Task: estimate the PET-OMat-S (machine-learned potential) result for NiPd3Cu8Si4 (Immm) (remark: doubtful: the cell and its end members may not have kept one structure).
Answer: energy of mixing ΔE_mix (reference states: NiCu₂Si and PdCu₂Si, both in space group I4/mmm) 2.803 meV per atom